Relaxed structures from a DFT study of interstitial Si in SiC (F-43m); 3C polytype

They can include metastable forms, forms that only their symmetry keeps from distorting, and reference structures, such as a clean host or a free molecule. Many lattices were held, and may come from another functional. Learned potentials proposed many of the starting structures, and made any amorphous part.

A supercell with the defect (45 C and 46 Si atoms, charge +3, net moment 1 μB), relaxed in r2SCAN:
91
Lattice="6.535 6.535 -4.3567 -6.535 4.3567 -6.535 -6.535 4.3567 6.535" pbc="T T T"
C -1.112 9.77 -9.784
Si -2.191 10.882 -8.707
C -1.088 7.617 -7.625
C -3.273 9.794 -7.618
C 1.075 9.814 -7.635
Si -4.146 6.537 -6.536
Si 0.001 6.534 -6.534
Si -2.153 8.726 -6.537
Si 2.157 8.707 -6.548
Si -4.338 10.914 -6.538
Si 0.004 10.881 -6.51
C -5.479 5.476 -5.48
C -5.425 14.126 -5.468
C -1.088 5.449 -5.447
C -3.235 7.646 -5.426
C 1.082 7.624 -5.445
C -5.423 9.833 -5.429
C -1.084 9.803 -5.443
C -3.259 11.979 -5.441
Si 2.155 6.519 -4.362
Si -0.001 8.713 -4.357
Si -2.174 10.888 -4.356
Si -4.341 13.045 -4.352
Si -6.536 15.041 -4.358
Si -4.328 4.329 -4.33
Si -2.154 6.537 -4.342
Si -4.341 8.726 -4.345
Si -6.531 10.912 -4.342
Si -6.532 6.534 -4.154
C -1.113 3.285 -3.297
C 1.074 5.43 -3.258
C -3.277 5.457 -3.275
C -1.086 7.634 -3.262
C -7.608 9.791 -3.282
C -3.264 9.807 -3.265
C 1.085 9.8 -3.27
C -5.44 11.983 -3.258
C -7.645 5.426 -3.241
C -5.425 7.644 -3.24
C 3.232 7.601 -3.247
Si -2.193 4.364 -2.188
Si 2.208 4.382 -2.206
Si -8.723 6.54 -2.153
Si -4.342 6.537 -2.152
Si 0.002 6.555 -2.192
Si -6.532 8.729 -2.153
Si -2.183 8.717 -2.176
Si 2.155 8.719 -2.166
Si -8.694 10.89 -2.193
Si -4.354 10.885 -2.175
Si -0.013 10.878 -2.2
Si -6.531 13.049 -2.165
C -1.057 1.121 -1.055
C 1.055 3.235 -1.058
C -3.303 3.289 -1.111
C -5.45 5.453 -1.088
C -1.112 5.476 -1.111
C -7.617 7.623 -1.089
C -3.267 7.635 -1.084
C 1.085 7.619 -1.087
C -9.77 9.779 -1.111
C -5.444 9.809 -1.083
C -1.085 9.812 -1.078
C -3.263 11.989 -1.081
Si -2.391 2.178 0
Si 0 2.178 0.001
Si -4.381 4.371 0.004
Si 0.003 4.563 -0.003
Si -6.535 6.536 0.002
Si -2.195 6.559 0.003
Si -8.69 8.699 0.005
Si -4.36 8.716 -0.003
Si -0.01 8.693 -0.011
Si -2.215 10.861 -0.026
C -1.056 3.235 1.055
C -7.627 5.449 1.087
C -3.257 5.437 1.077
C -9.814 7.633 1.078
C -5.443 7.622 1.088
C -1.092 7.622 1.096
C -3.267 9.807 1.099
Si -2.206 4.384 2.202
Si -8.731 6.526 2.158
Si -4.345 6.535 2.157
Si -6.531 8.721 2.155
Si -2.201 8.693 2.175
C -5.428 5.422 3.239
C -3.257 3.258 3.259
C -3.281 7.606 3.276
Si -6.537 6.533 4.155
Si -4.345 4.347 4.347

A supercell with the defect (45 C and 46 Si atoms, charge +3, net moment 1 μB), relaxed in HSE06:
91
Lattice="6.535 6.535 -4.3567 -6.535 4.3567 -6.535 -6.535 4.3567 6.535" pbc="T T T"
C -1.113 9.769 -9.784
Si -2.191 10.881 -8.707
C -1.089 7.616 -7.625
C -3.274 9.793 -7.618
C 1.075 9.814 -7.636
Si -4.146 6.537 -6.536
Si 0.001 6.534 -6.534
Si -2.153 8.726 -6.537
Si 2.156 8.707 -6.548
Si -4.337 10.914 -6.537
Si 0.004 10.881 -6.51
C -5.481 5.478 -5.481
C -5.424 14.125 -5.468
C -1.089 5.45 -5.447
C -3.235 7.647 -5.426
C 1.082 7.624 -5.445
C -5.422 9.834 -5.429
C -1.083 9.803 -5.442
C -3.258 11.979 -5.441
Si 2.154 6.519 -4.361
Si -0.001 8.713 -4.357
Si -2.174 10.888 -4.355
Si -4.341 13.046 -4.352
Si -6.537 15.04 -4.359
Si -4.33 4.33 -4.332
Si -2.154 6.537 -4.342
Si -4.34 8.727 -4.345
Si -6.531 10.912 -4.342
Si -6.532 6.534 -4.154
C -1.114 3.286 -3.297
C 1.074 5.429 -3.257
C -3.278 5.458 -3.276
C -1.086 7.635 -3.262
C -7.608 9.79 -3.282
C -3.263 9.807 -3.264
C 1.086 9.8 -3.27
C -5.44 11.984 -3.258
C -7.646 5.425 -3.241
C -5.424 7.645 -3.24
C 3.231 7.6 -3.247
Si -2.194 4.365 -2.189
Si 2.206 4.38 -2.204
Si -8.722 6.54 -2.153
Si -4.342 6.537 -2.152
Si 0.002 6.555 -2.192
Si -6.531 8.729 -2.153
Si -2.182 8.718 -2.175
Si 2.155 8.718 -2.166
Si -8.693 10.89 -2.194
Si -4.353 10.886 -2.174
Si -0.012 10.877 -2.2
Si -6.532 13.049 -2.165
C -1.056 1.122 -1.055
C 1.054 3.233 -1.057
C -3.303 3.29 -1.112
C -5.45 5.453 -1.089
C -1.113 5.476 -1.112
C -7.616 7.623 -1.089
C -3.267 7.635 -1.084
C 1.085 7.619 -1.087
C -9.77 9.778 -1.112
C -5.443 9.81 -1.082
C -1.085 9.812 -1.077
C -3.263 11.989 -1.08
Si -2.391 2.178 0
Si -0.001 2.178 0.001
Si -4.381 4.371 0.004
Si 0.003 4.563 -0.004
Si -6.534 6.536 0.002
Si -2.194 6.559 0.003
Si -8.69 8.699 0.005
Si -4.36 8.717 -0.002
Si -0.01 8.693 -0.011
Si -2.213 10.862 -0.024
C -1.055 3.233 1.053
C -7.627 5.449 1.087
C -3.256 5.436 1.077
C -9.814 7.634 1.078
C -5.442 7.622 1.088
C -1.092 7.622 1.097
C -3.266 9.807 1.1
Si -2.205 4.383 2.201
Si -8.732 6.526 2.158
Si -4.345 6.534 2.156
Si -6.531 8.721 2.155
Si -2.201 8.693 2.176
C -5.428 5.422 3.238
C -3.256 3.257 3.258
C -3.281 7.606 3.277
Si -6.537 6.532 4.154
Si -4.344 4.346 4.346

A supercell with the defect (45 C and 46 Si atoms, charge +3, net moment 1 μB), relaxed in PBEsol:
91
Lattice="6.535 6.535 -4.3567 -6.535 4.3567 -6.535 -6.535 4.3567 6.535" pbc="T T T"
C -1.115 9.766 -9.781
Si -2.192 10.88 -8.706
C -1.089 7.616 -7.624
C -3.275 9.792 -7.617
C 1.074 9.815 -7.636
Si -4.143 6.536 -6.537
Si 0.001 6.534 -6.534
Si -2.152 8.726 -6.538
Si 2.155 8.707 -6.549
Si -4.337 10.914 -6.538
Si 0.004 10.881 -6.509
C -5.477 5.474 -5.478
C -5.421 14.123 -5.471
C -1.089 5.45 -5.447
C -3.233 7.649 -5.424
C 1.082 7.624 -5.445
C -5.42 9.836 -5.427
C -1.083 9.803 -5.442
C -3.258 11.978 -5.441
Si 2.153 6.518 -4.361
Si -0.001 8.714 -4.357
Si -2.173 10.888 -4.355
Si -4.34 13.045 -4.352
Si -6.537 15.036 -4.359
Si -4.332 4.332 -4.333
Si -2.154 6.538 -4.341
Si -4.34 8.728 -4.344
Si -6.53 10.913 -4.341
Si -6.533 6.534 -4.151
C -1.116 3.288 -3.299
C 1.073 5.429 -3.257
C -3.278 5.459 -3.277
C -1.086 7.636 -3.261
C -7.607 9.79 -3.283
C -3.262 9.808 -3.263
C 1.086 9.8 -3.27
C -5.439 11.984 -3.257
C -7.648 5.422 -3.24
C -5.422 7.647 -3.239
C 3.229 7.598 -3.244
Si -2.195 4.366 -2.19
Si 2.204 4.378 -2.203
Si -8.722 6.54 -2.153
Si -4.341 6.538 -2.151
Si 0.002 6.555 -2.193
Si -6.531 8.73 -2.153
Si -2.182 8.719 -2.174
Si 2.154 8.718 -2.166
Si -8.692 10.889 -2.195
Si -4.353 10.886 -2.173
Si -0.013 10.877 -2.201
Si -6.532 13.048 -2.164
C -1.06 1.118 -1.058
C 1.057 3.236 -1.06
C -3.305 3.292 -1.114
C -5.45 5.454 -1.089
C -1.116 5.479 -1.115
C -7.615 7.623 -1.089
C -3.267 7.637 -1.083
C 1.085 7.618 -1.086
C -9.768 9.776 -1.114
C -5.443 9.811 -1.082
C -1.084 9.812 -1.077
C -3.263 11.99 -1.079
Si -2.394 2.177 0
Si -0.001 2.177 0
Si -4.381 4.371 0.004
Si 0.002 4.567 -0.004
Si -6.534 6.536 0.002
Si -2.194 6.559 0.004
Si -8.689 8.699 0.005
Si -4.359 8.718 -0.001
Si -0.011 8.692 -0.011
Si -2.212 10.864 -0.023
C -1.058 3.236 1.056
C -7.626 5.45 1.087
C -3.256 5.435 1.076
C -9.815 7.634 1.077
C -5.442 7.622 1.088
C -1.092 7.622 1.098
C -3.266 9.807 1.101
Si -2.202 4.381 2.199
Si -8.733 6.527 2.157
Si -4.344 6.534 2.156
Si -6.531 8.721 2.154
Si -2.202 8.692 2.177
C -5.425 5.419 3.236
C -3.255 3.256 3.257
C -3.282 7.604 3.277
Si -6.538 6.532 4.15
Si -4.343 4.345 4.345

A supercell with the defect (45 C and 46 Si atoms, charge +3, net moment 1 μB), relaxed in RPBE:
91
Lattice="6.535 6.535 -4.3567 -6.535 4.3567 -6.535 -6.535 4.3567 6.535" pbc="T T T"
C -1.115 9.767 -9.781
Si -2.192 10.88 -8.706
C -1.089 7.616 -7.624
C -3.275 9.792 -7.617
C 1.074 9.814 -7.636
Si -4.143 6.536 -6.536
Si 0.001 6.534 -6.534
Si -2.153 8.726 -6.538
Si 2.156 8.707 -6.549
Si -4.337 10.914 -6.538
Si 0.005 10.881 -6.51
C -5.476 5.473 -5.477
C -5.422 14.123 -5.471
C -1.089 5.45 -5.447
C -3.233 7.649 -5.424
C 1.082 7.624 -5.444
C -5.42 9.835 -5.426
C -1.083 9.803 -5.442
C -3.258 11.978 -5.441
Si 2.154 6.518 -4.362
Si -0.001 8.713 -4.357
Si -2.174 10.888 -4.355
Si -4.34 13.045 -4.351
Si -6.537 15.037 -4.359
Si -4.33 4.331 -4.332
Si -2.154 6.537 -4.341
Si -4.34 8.727 -4.344
Si -6.531 10.912 -4.341
Si -6.532 6.534 -4.151
C -1.116 3.288 -3.299
C 1.073 5.429 -3.257
C -3.278 5.459 -3.277
C -1.086 7.636 -3.262
C -7.607 9.79 -3.283
C -3.262 9.808 -3.263
C 1.086 9.8 -3.27
C -5.439 11.984 -3.257
C -7.648 5.422 -3.24
C -5.422 7.647 -3.239
C 3.229 7.598 -3.244
Si -2.195 4.366 -2.19
Si 2.205 4.379 -2.204
Si -8.722 6.54 -2.153
Si -4.341 6.537 -2.152
Si 0.002 6.555 -2.193
Si -6.531 8.73 -2.153
Si -2.182 8.719 -2.175
Si 2.155 8.718 -2.166
Si -8.693 10.889 -2.195
Si -4.353 10.886 -2.174
Si -0.013 10.877 -2.2
Si -6.532 13.048 -2.164
C -1.061 1.117 -1.059
C 1.058 3.238 -1.062
C -3.305 3.292 -1.114
C -5.45 5.454 -1.089
C -1.116 5.478 -1.115
C -7.615 7.623 -1.089
C -3.267 7.636 -1.084
C 1.085 7.618 -1.086
C -9.769 9.776 -1.114
C -5.443 9.811 -1.082
C -1.084 9.812 -1.077
C -3.263 11.99 -1.08
Si -2.394 2.178 0
Si -0.001 2.177 0
Si -4.381 4.371 0.004
Si 0.002 4.566 -0.004
Si -6.534 6.536 0.002
Si -2.194 6.559 0.004
Si -8.69 8.699 0.005
Si -4.359 8.717 -0.002
Si -0.011 8.693 -0.011
Si -2.213 10.863 -0.024
C -1.06 3.238 1.058
C -7.626 5.45 1.087
C -3.256 5.436 1.076
C -9.814 7.634 1.077
C -5.442 7.622 1.088
C -1.092 7.622 1.097
C -3.266 9.807 1.101
Si -2.204 4.382 2.2
Si -8.732 6.526 2.157
Si -4.344 6.534 2.156
Si -6.531 8.721 2.154
Si -2.202 8.692 2.176
C -5.425 5.419 3.237
C -3.256 3.256 3.258
C -3.282 7.605 3.277
Si -6.538 6.533 4.151
Si -4.343 4.345 4.345
